r2SCAN+rVV10 gives wurtzite GaN co-doped with Zn (25% of cation sites) and Zr (25% of cation sites) (stress-free, one quasi-random Ga24Zn12Zr12N48 cell) (remark: this method missed its lab check) an optical permittivity perpendicular to c of 6.39 and an optical permittivity along c of 6.52. HSE06 gives w-ZnO:Be with Be at 4.17% of cation sites (stress-free, one quasi-random Zn46Be2O48 cell) (remark: the same calculation in r2SCAN+rVV10 missed its lab check) an optical permittivity perpendicular to c of 3.69 and an optical permittivity along c of 3.75. LDA predicts that wurtzite GaN with B on 16.7% of the cation sites ((0001) film at -3% biaxial strain, one quasi-random Ga40B8N48 cell) (remark: the same calculation in r2SCAN+rVV10 missed its lab check) has an optical permittivity perpendicular to c of 5.42 and an optical permittivity along c of 5.99. LDA predicts that Ti-doped wurtzite ZnO with Ti on 2.08% of cation sites and charge-compensating vacancies on 2.08% of cation sites (stress-free, one quasi-random Zn46TiO48 cell) (remark: the same calculation in r2SCAN+rVV10 missed its lab check) has an optical permittivity perpendicular to c of 4.93 and an optical permittivity along c of 5.02.